| Formula | System | Functional | Remark | Result |
|---|---|---|---|---|
| (Ca, Si)-codoped w-GaN with Ca on 16.7% and Si on 16.7% of cation sites | (0001) film, εxx = εyy = -2%, single SQS cell (Ga32Ca8Si8N48) | r2SCAN+rVV10 | not checked against measurements; functionals disagree widely | electromechanical coupling coefficient k_t² 0.4 % |
| clean GaN(000-1)-(2×2) with Ga adatoms | reaction CH4(g) → CH3* + H* (dissociative adsorption; CH3 goes to the Ga adatom and H to the N rest atom) at an adatom and the nearest rest atom (bare Ga and bare N), A = 1.05 nm² per surface cell | transition-state theory on r2SCAN+rVV10 | this method missed its lab check on barriers | log10 of the gas-surface reaction rate in s⁻¹ per free site at a reactant gas pressure of 1 Torr and 700 °C -0.4; log10 of the gas-surface reaction rate in s⁻¹ per free site at a reactant gas pressure of 1 Torr and 900 °C 0.3; log10 of the gas-surface reaction rate in s⁻¹ per free site at a reactant gas pressure of 1 Torr and 1100 °C 0.9 |